Calculated properties

HSE06 + SOC run on InAlN (In content 6.25%)/AlN heterostructure, strained to GaN (0001) (remark: this method failed a lab check: barrier for holes) finished: hole barrier from the first layer into the second = -0.0461 eV
r2SCAN+rVV10 run on Mg2Ge(111)/BaO2(001) stack finished: work of separation = 1.65 J/m², shortest distance across = 1.97 Å, interface dipole = 0.762 eV
DFT (r2SCAN) run on rhombohedral Hf2Ti3ZnB8 (R-3m) finished: calculated band gap = 0.00 eV
r2SCAN+rVV10 with HSE06 band edges run on PbZrO3(011) with a BeSiN2(100) overlayer finished: valence offset (film less substrate) = -0.245 eV, conduction offset (film less substrate) = 2.72 eV
r2SCAN+rVV10 run on P63/mmc Ti(10-11) on F-43m SiGe(110) (remark: this method failed a lab check: work of separation) finished: work of separation = 3.46 J/m²
DFT (r2SCAN) run on orthorhombic NdMg2Pt (Cmcm) (remark: 4f moments left out) finished: magnetic moment = 0.00 μB per atom
r2SCAN+rVV10 run on rhombohedral Al2O3(0001)/AlAsO4(0001) stack, coincidence cell 2 finished: work of separation = 1.82 J/m², shortest distance across = 1.74 Å, interface dipole = -0.685 eV
r2SCAN+rVV10 with HSE06 band edges run on Cmce P(010) on P63/mmc MoSe2(0001) finished: valence offset (film less substrate) = 0.873 eV, conduction offset (film less substrate) = -0.136 eV
r2SCAN+rVV10 with HSE06 band edges run on BiOI(001) with a PbClF(001) overlayer, coincidence cell 2 finished: valence offset (film less substrate) = -1.24 eV, conduction offset (film less substrate) = 1.04 eV
HSE06 + SOC run on Ge/GaAs heterostructure, strained to GaAs (110) finished: hole barrier from the first layer into the second = 0.583 eV, calculated first layer's gap = 0.711 eV, calculated second layer's gap = 1.30 eV; vs experiment: the interface of Ge with GaAs: valence band offset 0.5 eV (in size, (111) face, GaAs 2x2 starting surface)
a dielectric-dependent hybrid + SOC run on BiAl0.25Ga0.75O3/KTa0.75Nb0.25O3 heterostructure, strained to SrTiO3 (001) (remark: this method failed a lab check: barrier for electrons) finished: electron barrier from the first layer into the second = -0.362 eV
r2SCAN+rVV10 run on YMg(100)/BaSnO3(100) stack (remark: this method failed a lab check: work of separation) finished: work of separation = 4.81 J/m²
r2SCAN+rVV10 with HSE06 band edges run on Fm-3m LaN(100) on Pm-3m KMnF3(100) finished: valence offset (film less substrate) = 1.70 eV, conduction offset (film less substrate) = -2.74 eV
r2SCAN+rVV10 run on Pt(110)/PbZrO3(100) stack finished: shortest distance across = 2.04 Å, interface dipole = 0.904 eV
r2SCAN+rVV10 run on AgCl(100)/TeO2(100) stack finished: work of separation = 0.533 J/m², shortest distance across = 2.21 Å, interface dipole = 0.859 eV
HSE06 + SOC run on In0.5625Ga0.4375As0.9375P0.0625/InAlAs (In content 31.25%) heterostructure, strained to InP (001) finished: electron barrier from the first layer into the second = 0.782 eV, hole barrier from the first layer into the second = 0.268 eV, calculated first layer's gap = 0.659 eV, calculated second layer's gap = 1.71 eV
r2SCAN+rVV10 run on Pt(111)/FePd(101) stack finished: work of separation = 4.34 J/m², shortest distance across = 2.65 Å, contact potential = 1.04 eV
r2SCAN+rVV10 with HSE06 band edges run on film of TbZn(100) on CaS(100) (remark: this method failed a lab check: a barrier's change between two metals on one substrate; 4f levels left out) finished: electron barrier = 0.266 eV, hole barrier = 3.13 eV
DFT (r2SCAN) run on HfTa5C4 (C2/m) finished: shear modulus = 136 GPa, Young's modulus = 348 GPa
HSE06 + SOC run on InAlP (In content 62.5%)/Zn0.75Mg0.25Se0.875Te0.125 heterostructure, strained to GaAs (110) (remark: this method failed a lab check: barrier for electrons) finished: electron barrier from the first layer into the second = -0.0446 eV
r2SCAN+rVV10 with HSE06 band edges run on film of Co2MnSi(110) on CaZrO3(001), coincidence cell 2 (remark: this method failed a lab check: a barrier's change between two metals on one substrate) finished: electron barrier = 1.80 eV, hole barrier = 3.83 eV
DFT (r2SCAN) run on tetragonal Be5Zn7AsP7 (P-4m2) finished: strain at the best match to Si(001) that keeps its symmetry = 0.0 %, smallest cell that fits Si(001) within 2% = 59 Å², strain at the best simple match to Si(001) that keeps its symmetry = 0.0 %, strain at the best simple match to Si(001) = 0.0 %
r2SCAN+rVV10 run on NaF(100)/monoclinic HfO2(11-1) stack finished: work of separation = 0.695 J/m², shortest distance across = 2.24 Å, interface dipole = -2.22 eV
r2SCAN+rVV10 with HSE06 band edges run on film of Os(10-10) on GaSb(110) (remark: this method failed a lab check: a barrier's change between two metals on one substrate) finished: electron barrier = 0.254 eV, hole barrier = 0.360 eV